Computed values

1. KBa₄Np₃O₁₂ (R3̄, No. 148): r²SCAN+U electrons per atom (filled shells, K 3p) 5.9, band centre from the valence band top (filled shells, K 3p) -12.57 eV, electrons per atom (filled shells, Ba 5p) 5.9, band centre from the valence band top (filled shells, Ba 5p) -12.56 eV, electrons per atom (filled shells, Np 6d) 1.6, band centre from the valence band top (filled shells, Np 6d) -4.11 eV
2. Cs₃RbK₄Br₈ (R3̄m, No. 166): r²SCAN+rVV10 electrons per atom (filled shells, Cs 5p) 6.0, band centre from the valence band top (filled shells, Cs 5p) -6.30 eV, electrons per atom (filled shells, Rb 4p) 6.0, band centre from the valence band top (filled shells, Rb 4p) -8.99 eV, electrons per atom (filled shells, K 3p) 6.0, band centre from the valence band top (filled shells, K 3p) -11.44 eV
3. Ti₄Nb₃Al (P4/mmm, No. 123): r2SCAN electrons per atom (filled shells, Ti 3d) 2.8, band centre from the Fermi level (filled shells, Ti 3d) -1.26 eV, electrons per atom (filled shells, Nb 4d) 4.5, band centre from the Fermi level (filled shells, Nb 4d) -1.52 eV, electrons per atom (filled shells, Al 3p) 2.6, band centre from the Fermi level (filled shells, Al 3p) -2.32 eV
4. Y₅In₄Ga (P4/mmm, No. 123): r2SCAN electrons per atom (filled shells, Ga 4s) 1.2, band centre from the Fermi level (filled shells, Ga 4s) -6.56 eV, electrons per atom (filled shells, Ga 4p) 2.2, band centre from the Fermi level (filled shells, Ga 4p) -2.23 eV
5. CoCmO₃ (R3̄c, No. 167): r²SCAN+U electrons per atom (filled shells, O 2p) 4.9, band centre from the valence band top (filled shells, O 2p) -3.06 eV
6. La₂Pd₆Sb (C2/m, No. 12): r2SCAN electrons per atom (filled shells, Sb 5s) 1.5, band centre from the Fermi level (filled shells, Sb 5s) -10.29 eV, electrons per atom (filled shells, Sb 5p) 3.4, band centre from the Fermi level (filled shells, Sb 5p) -3.81 eV
7. YMnCrO₅ (P2₁/c, No. 14): r²SCAN+U electrons per atom (filled shells, Y 4d) 1.1, band centre from the valence band top (filled shells, Y 4d) -3.92 eV, electrons per atom (filled shells, Mn 3d) 4.9, band centre from the valence band top (filled shells, Mn 3d) -3.95 eV, electrons per atom (filled shells, Cr 3d) 4.0, band centre from the valence band top (filled shells, Cr 3d) -3.24 eV
8. ZnAuF₅ (P1̄, No. 2): r2SCAN electrons per atom (filled shells, Zn 3d) 9.9, band centre from the valence band top (filled shells, Zn 3d) -3.30 eV, electrons per atom (filled shells, Au 5d) 8.6, band centre from the valence band top (filled shells, Au 5d) -3.09 eV, electrons per atom (filled shells, F 2p) 5.6, band centre from the valence band top (filled shells, F 2p) -3.17 eV
9. Am(SO₄)(OH) (P2₁/c, No. 14): r2SCAN electrons per atom (filled shells, Am 6d) 1.1, band centre from the valence band top (filled shells, Am 6d) -5.32 eV, electrons per atom (filled shells, Am 5f) 6.2, band centre from the valence band top (filled shells, Am 5f) -0.52 eV, electrons per atom (filled shells, H 1s) 0.3, band centre from the valence band top (filled shells, H 1s) -6.51 eV
10. MgRhCu (Imma, No. 74): r2SCAN electrons per atom (filled shells, Rh 4d) 8.7, band centre from the Fermi level (filled shells, Rh 4d) -2.29 eV, electrons per atom (filled shells, Cu 3d) 9.7, band centre from the Fermi level (filled shells, Cu 3d) -3.03 eV
11. BaZn₂GaAl (I4mm, No. 107): r2SCAN electrons per atom (filled shells, Ga 4p) 3.1, band centre from the Fermi level (filled shells, Ga 4p) -2.08 eV, electrons per atom (filled shells, Al 3p) 3.0, band centre from the Fermi level (filled shells, Al 3p) -2.19 eV
12. Dy₂O₂S (P3̄m1, No. 164): r2SCAN electrons per atom (filled shells, Dy 5d) 1.4, band centre from the valence band top (filled shells, Dy 5d) -2.99 eV, electrons per atom (filled shells, O 2p) 4.9, band centre from the valence band top (filled shells, O 2p) -2.69 eV, electrons per atom (filled shells, S 3p) 4.8, band centre from the valence band top (filled shells, S 3p) -1.54 eV
13. Pt2AgSn (P4/mmm): r2SCAN electrons per atom (filled shells, Pt 5d) 9.1, band centre from the Fermi level (filled shells, Pt 5d) -3.42 eV, electrons per atom (filled shells, Ag 4d) 9.8, band centre from the Fermi level (filled shells, Ag 4d) -5.15 eV, electrons per atom (filled shells, Sn 5s) 1.5, band centre from the Fermi level (filled shells, Sn 5s) -8.37 eV
14. Tl₂UI₄Br₂ (C2/m, No. 12): r²SCAN+U electrons per atom (filled shells, I 5p) 5.2, band centre from the valence band top (filled shells, I 5p) -1.35 eV, electrons per atom (filled shells, Br 4p) 5.3, band centre from the valence band top (filled shells, Br 4p) -2.01 eV
15. Sr2Ag4In3Sn (P-4m2): r2SCAN electrons per atom (filled shells, Ag 4d) 9.8, band centre from the Fermi level (filled shells, Ag 4d) -5.13 eV, electrons per atom (filled shells, In 5s) 1.5, band centre from the Fermi level (filled shells, In 5s) -5.52 eV, electrons per atom (filled shells, In 5p) 2.6, band centre from the Fermi level (filled shells, In 5p) -2.19 eV
16. RuIr₂Sn₇ (Fmm2, No. 42): r2SCAN electrons per atom (filled shells, Ru 4d) 7.6, band centre from the Fermi level (filled shells, Ru 4d) -2.55 eV, electrons per atom (filled shells, Ir 5d) 8.2, band centre from the Fermi level (filled shells, Ir 5d) -3.32 eV, electrons per atom (filled shells, Sn 5s) 1.4, band centre from the Fermi level (filled shells, Sn 5s) -7.67 eV
17. Sc₂RuGe (P4/mmm, No. 123): r2SCAN electrons per atom (filled shells, Ge 4p) 3.1, band centre from the Fermi level (filled shells, Ge 4p) -3.19 eV
18. YCuIn (P6̄2m, No. 189): r2SCAN electrons per atom (filled shells, Y 4d) 2.2, band centre from the Fermi level (filled shells, Y 4d) -2.07 eV, electrons per atom (filled shells, Cu 3d) 9.7, band centre from the Fermi level (filled shells, Cu 3d) -3.28 eV, electrons per atom (filled shells, In 5s) 1.2, band centre from the Fermi level (filled shells, In 5s) -5.90 eV
19. C5H8NO4Tl (P21): r²SCAN+rVV10 electrons per atom (filled shells, O 2p) 4.7, band centre from the valence band top (filled shells, O 2p) -3.34 eV, electrons per atom (filled shells, N 2p) 3.9, band centre from the valence band top (filled shells, N 2p) -7.80 eV, electrons per atom (filled shells, H 1s) 0.6, band centre from the valence band top (filled shells, H 1s) -6.19 eV
20. MnAu₆In (C2/m, No. 12): r2SCAN electrons per atom (filled shells, In 5p) 2.5, band centre from the Fermi level (filled shells, In 5p) -4.23 eV
21. Mn₅Co₆Al (Cmmm, No. 65): r2SCAN electrons per atom (filled shells, Mn 3d) 5.8, band centre from the Fermi level (filled shells, Mn 3d) -2.13 eV, electrons per atom (filled shells, Co 3d) 7.9, band centre from the Fermi level (filled shells, Co 3d) -1.80 eV, electrons per atom (filled shells, Al 3p) 2.7, band centre from the Fermi level (filled shells, Al 3p) -3.54 eV
22. La₄YSe₅ (I4/m, No. 87): r²SCAN+rVV10 electrons per atom (filled shells, La 5d) 2.2, electrons per atom (filled shells, La 4f) 0.2, band centre from the Fermi level (filled shells, La 4f) -2.26 eV, electrons per atom (filled shells, Y 4d) 2.0, electrons per atom (filled shells, Se 4p) 4.5, band centre from the Fermi level (filled shells, Se 4p) -4.60 eV
23. CrMnFeGa (F4̄3m, No. 216): r2SCAN electrons per atom (filled shells, Ga 4s) 1.2, band centre from the Fermi level (filled shells, Ga 4s) -7.45 eV, electrons per atom (filled shells, Ga 4p) 2.8, band centre from the Fermi level (filled shells, Ga 4p) -3.51 eV
24. Sr₂GaSn₆ (Amm2, No. 38): r2SCAN electrons per atom (filled shells, Sn 5p) 2.8, band centre from the Fermi level (filled shells, Sn 5p) -2.63 eV